Calculated properties

Formula & Symmetry & Theory & Calculated minimum direct band gap [eV] & QP weight at the VBM & Quasiparticle weight at the conduction band minimum & Calculated SOC-corrected band gap [eV] & Calculated min. direct gap (incl. SOC) [eV] \\
\hline
Cd₄TeSe₃ & No. 25 & GW (G0W0 from r2SCAN) & 1.50 & 0.76 & 0.79 & 1.37 & 1.37 \\